Calculated properties

- Ag3Zn4Al2 in C2/m, no. 12: r²SCAN density of states within about 0.4 eV of the Fermi level 0.264 states/eV per atom
- Cd2GeSe4 in I-42m, (101) surface, 21.0 Å film: HSE06 electron affinity 4.17 eV
- HfZr2N in Cmc2_1, no. 36, (100) slab, 6.4 Å slab: HSE06 (remark: doubtful: it includes the strain energy of another functional's geometry) surface energy 2.22 J/m²
- SrCaAuAg in F-43m, (110) surface, 10.5 Å film: MS0 (remark: doubtful) density of states within about 0.2 eV of the Fermi level 0.754 states/eV per atom
- TaPt2 in Pnma, no. 62, (001) slab, 8.5 Å slab: HSE06 calculated band gap 0.00 eV
- HfTaTeSSe2 in C2/m, no. 12: r2SCAN+D3(BJ) density of states within about 0.4 eV of the Fermi level 0.368 states/eV per atom, energy of mixing from HfTaS2Se2 and HfTaTe2Se2 in the P2/m structure 9.331 meV/atom
- ordered Cd0.5Hg0.25Zn0.25S in Pm, no. 6: r²SCAN lattice constant a 6.678 Å, lattice constant b 4.058 Å, lattice constant c 7.072 Å
- ordered SrBa1.5Ca0.5NSb in Fmmm, no. 69: vdW-DF2 shear modulus (Hill average) 30.02 GPa, Young's modulus (Hill average) 72.14 GPa, energy of mixing from SrCa2NSb and SrBa2NSb in the P4/mmm structure 20.87 meV/atom, Poisson's ratio (Hill average) 0.201, longitudinal speed of sound in a polycrystal 4.145 km/s, transverse speed of sound in a polycrystal 2.535 km/s
- Cu2SnTe3 in Imm2, no. 44, (010) slab, 6.4 Å slab: HSE06 electron affinity 4.65 eV
- ordered In0.6Al0.4As0.4Sb0.6 in Cm, no. 8, Cd_Al (site 2 of 2), 1 in every 6 substituted: r²SCAN substitution energy 0.18 eV
- Sr3YZn4 in P4/mmm, no. 123, (110) slab, 13.2 Å slab: r²SCAN mean distance to the nearest neighbour 3.129 Å, distance between the film's outermost nuclei 11.27 Å, shortest distance between two atoms 2.798 Å
- UV2O6 in P-31m, no. 162, Fe_V, 1 in every 6 substituted: HSE06 net spin moment of the cell 15 μB, largest spin moment on one atom 4.043 μB